{"formula": "HfZr2N(11-20) slab", "sg": "R-3m, #166", "case": "6.4 Å film", "xc": "DFT-HSE06", "computed band gap Eg [eV]": 0.0}
{"formula": "Cu3Nb2O8", "sg": "P-1, #2", "case": "substitutional zinc on the niobium site, 1 in 4", "xc": "DFT-HSE06", "remark": "not the ground state; doubtful: two programs disagree under PBEsol", "total magnetic moment per cell [μB]": 3}
{"formula": "ZrTi2SnSe8", "sg": "C2/m, #12", "xc": "rVV10", "bulk modulus [GPa]": 36}
{"formula": "BaIrGe", "sg": "P213", "case": "(001) surface, 10.1 Å film", "xc": "DFT-r2SCAN", "N(E) within ~0.2 eV of EF [states/eV per atom]": 0.413}
{"formula": "Rh5InAl4", "sg": "P4/mmm, #123", "xc": "DFT-r2SCAN", "N(E) within ~0.4 eV of EF [states/eV per atom]": 0.245}
{"formula": "Hf2ZrS4Se2", "sg": "P1", "case": "Sb substituting for Zr, 1 in 4", "xc": "r2SCAN+D3(BJ)", "substitution energy E_sub [eV]": 5.0}
{"formula": "CoCr2Se4(110) slab", "sg": "C2/m, #12", "case": "6.8 Å film", "xc": "r2SCAN+rVV10", "net magnetic moment μ [μB per atom]": 1.0}
{"formula": "CsNaTe", "sg": "P4/nmm", "case": "(100) surface, 13.1 Å film", "xc": "r2SCAN+D4", "remark": "doubtful: it includes the strain energy of another functional's geometry", "surface energy per unit area [J/m²]": 0.3}
{"formula": "Ti8Ta", "sg": "I4/mmm, #139", "xc": "DFT-HSE06", "remark": "doubtful: it includes the strain energy of another functional's geometry", "E_f [eV atom⁻¹]": 0.1}
{"formula": "La2Pt4NiGa3", "sg": "C222, #21", "case": "substitutional silicon on the gallium site (5-fold site), 1 in 9", "xc": "PET-OMat-S (machine-learned potential)", "substitution energy E_sub [eV]": -0.6}
{"formula": "In4Al3Sb7", "sg": "Cm", "case": "Bi substituting for Sb (site 5 of 7), 1 in 21", "xc": "DFT-r2SCAN", "a [Å]": 19.72, "cell parameter along the b axis [Å]": 4.524, "c lattice constant [Å]": 11.07, "average distance from the dopant site to its 4 nearest neighbors [Å]": 2.868, "ΔV/V (per-atom volumes) [%]": 0.396}
{"formula": "Au4InSb3O8", "sg": "R-3m, #166", "xc": "DFT-PBEsol", "remark": "doubtful: the cell and its end members may not have kept one structure", "E_mix (ref. AuInO2 and AuSbO2, both R-3m) [meV atom⁻¹]": -12.53}
{"formula": "Li2MgSnSe2S2", "sg": "Pc", "xc": "SevenNet-0 (machine-learned potential)", "mean atomic volume [A^3/atom]": 25}
{"formula": "CaYPd6", "sg": "P-6m2", "xc": "SCAN+rVV10", "N(E) within ~0.4 eV of EF [states/eV per atom]": 0.751}
{"formula": "Mo2SSe2Te", "case": "neutral vacant selenium site (site 1 of 2) in a sheet, 36-atom cell, from the pure elements", "xc": "r2SCAN+SOC", "remark": "doubtful: it includes the strain energy of another functional's geometry", "defect formation enthalpy ΔHf [eV]": 2.9}
{"formula": "SrHfO3", "sg": "R-3c, #167", "case": "neutral vacant hafnium site, 30-atom cell", "xc": "DFT-r2SCAN", "remark": "doubtful: the cell's symmetry or starting geometry may have kept it from a lower structure", "average nearest-neighbor outward relaxation at the defect site [Å]": 0.142, "maximum host-atom displacement [Å]": 0.410}